When rhombohedral In$_{7}$P$_{4}$As$_{3}$ [R3m, #160] (R3m-type order, 29% pairs of dissimilar atoms) is calculated with GFN1-xTB (tight binding), the Hill shear modulus is 19.47 GPa, the Hill-averaged Young's modulus is 52.79 GPa, the c$_{11}$ is 91.27 GPa, the c$_{12}$ is 47.99 GPa, the c$_{13}$ is 42.92 GPa and the c$_{33}$ is 98.21 GPa.

We ran QSGW on tetragonal Ca$_{2}$HfTiO$_{6}$ [I4/m, #87] and found that its calculated direct band gap is 5.901 eV.

When C8H10 [Pbca] (-1.5% biaxial strain in the (100) plane) is calculated with HSE06+D3, the calculated direct band gap is 7.119 eV.

When β-Zn$_{2}$P$_{2}$O$_{7}$ [C2/m, #12] is calculated with DFT (PBEsol), the m$_{h}$* (harmonic average over directions) is 1.350 m_0 and the median ħω of optical transitions is 11.01 eV.

We ran r2SCAN meta-GGA on tetragonal ScTi$_{4}$In$_{5}$ [P4/mmm, #123] and found that its density of electronic states g(E) within roughly 0.2 eV on either side of the Fermi level is 0.673 states/eV per atom, its spin polarisation in the vicinity of the Fermi level is -25.91 % and its maximum site-projected spin moment is 0.389 μB.

When TaNbO5 [Cm] (+1.5% shear strain between [001] and [010]) is calculated with r2SCAN meta-GGA (remark: doubtful: it relaxed to a cell whose proportions differ from the given one's by over 8%), the elastic strain energy is 0.335 meV/atom and the τ is 0.317 GPa.

We ran DFT (PBEsol) on Pt4HgCu5 [P4/mmm] and found that its E$_{f}$ is -0.07 eV atom⁻¹.

We ran DFT-LDA on Pd3WSe5 [R3] and found that its density of electronic states g(E) within roughly 0.2 eV on either side of the Fermi level is 0.515 states/eV per atom.

When monoclinic C$_{7}$H$_{8}$S [P2$_{1}$, #4] is calculated with r²SCAN+D3(BJ), the m$_{h}$* (harmonic average over directions) is 5.152 m_0.

We ran HSE06 hybrid DFT on cubic UGe$_{3}$ [Pm-3m, #221] and found that its density of electronic states g(E) within roughly 0.2 eV on either side of the Fermi level is 0.642 states/eV per atom, its average band velocity magnitude at E$_{F}$ is 4.540 10⁵ m/s, its c$_{11}$ is 104.6 GPa, its c$_{12}$ is 126.2 GPa and its c$_{44}$ is -5.64 GPa.

We ran HSE12s on monoclinic Lu$_{3}$Sc$_{3}$P$_{2}$As$_{3}$Sb [Cm, #8] and found that its cell volume per atom is 22.1 Å3/atom.

When hexagonal LiBa$_{2}$CuAs$_{2}$ [P-6m2, #187] is calculated with HSE06 hybrid DFT, the density ρ is 5.251 g/cm3, the mean nearest-neighbor separation is 2.866 angstrom, the lattice parameter a is 4.480 angstrom, the unit-cell edge length c is 9.007 angstrom and the mean distance d$_{avg}$ of the 3 nearest atoms from the As site is 2.586 angstrom.

When cubic ScAgZnAl [F-43m, #216] is calculated with mBEEF, the E$_{f}$ is -0.40 eV atom⁻¹.

When La2MnO4 [I4/mmm] is calculated with HSE06 hybrid DFT, the calculated bandgap is 0.00 eV.

We ran r2SCAN meta-GGA on monoclinic BaSrPt$_{2}$Zn$_{3}$ [Cm, #8] and found that its mean distance d$_{avg}$ of the 6 nearest atoms from the Zn site is 2.708 angstrom.

When trigonal Cd$_{6}$OTe$_{5}$ [P3m1, #156] is calculated with r2SCAN meta-GGA, the cell volume per atom is 32.0 Å3/atom.

When tetragonal InGa$_{2}$Al$_{2}$P$_{5}$ [I-4m2, #119] (under biaxial strain of -1.5% in the (001) plane) is calculated with PET-OMat-S (machine-learned potential), the cell volume per atom is 21.5 Å3/atom.

When GaB2N3 [P-6m2] (on the lattice of AlB2N3) is calculated with DFT-LDA, the density of electronic states g(E) within roughly 0.4 eV on either side of the Fermi level is 0.180 states/eV per atom.

When 6H-ZnS is calculated with HSE06 hybrid DFT, the calculated bandgap is 3.33 eV. Experiment gives it a band gap of 3.84 eV (6H).

We ran HLE17 on trigonal TiNbNi$_{2}$Zn$_{2}$ [P-3m1, #164] (under biaxial strain of +1.5% in the (0001) plane) and found that its calculated bandgap is 0.00 eV.

We ran MS1 on orthorhombic Ta$_{2}$Co$_{3}$NiSi$_{4}$ [C222, #21] and found that its density of electronic states g(E) within roughly 0.2 eV on either side of the Fermi level is 0.409 states/eV per atom, its spin polarisation in the vicinity of the Fermi level is 4.09 % and its maximum site-projected spin moment is 0.319 μB.

When trigonal In$_{2}$Al$_{4}$As$_{5}$P [P3m1, #156] is calculated with r²SCAN+D3(BJ), the m$_{h}$* (harmonic average over directions) is 0.265 m_0.

We ran HSE06 hybrid DFT on La4Ni3PdO10 [P-1] and found that its cell volume per atom is 13.1 Å3/atom.

We ran r2SCAN meta-GGA on rhombohedral MgLa$_{2}$CoO$_{6}$ [R-3, #148] (ε_[0001] = +0.8%, uniaxial) and found that its cell volume per atom is 11.4 Å3/atom.

We ran DFT (PBEsol) on orthorhombic Zr$_{2}$BC [Cmcm, #63] and found that its bulk modulus B$_{0}$ is 205 GPa.

When WO3 [P-421m] is calculated with SOGGA11 (remark: doubtful), the m$_{h}$* (harmonic average over directions) is 1.777 m_0.

When tetragonal Au$_{5}$NiP [P4/mmm, #123] is calculated with HSE06 hybrid DFT, the minimum optical phonon frequency ω$_{min}$ at the Γ point (imaginary modes negative) is 48.44 1/cm.

When tetragonal ordered Hf$_{0.25}$Zr$_{0.75}$Se$_{2}$ [P-4m2, #115] is calculated with r2SCAN meta-GGA, the m$_{e}$* is 0.56 m_0.

When trigonal Ni$_{4}$Cu$_{5}$Sn$_{3}$ [P3m1, #156] (in the Ni$_{4}$Cu$_{5}$Al$_{3}$ lattice) is calculated with DFT (PBEsol), the density of electronic states g(E) within roughly 0.4 eV on either side of the Fermi level is 0.384 states/eV per atom.

When LiYRhSb [F-43m] is calculated with DFT (PBEsol), the m$_{e}$* is 0.39 m_0.

We ran SevenNet-0 (machine-learned potential) on YAlB2O6 [R-3] and found that its minimum optical phonon frequency ω$_{min}$ at the Γ point (imaginary modes negative) is 148.5 1/cm.

We ran r2SCAN meta-GGA on tetragonal TaCo$_{6}$Cu [P4/mmm, #123] (ε_[001] = +3%, uniaxial) and found that its density of electronic states g(E) within roughly 0.2 eV on either side of the Fermi level is 0.672 states/eV per atom, its spin polarisation in the vicinity of the Fermi level is -81.67 % and its maximum site-projected spin moment is 1.782 μB.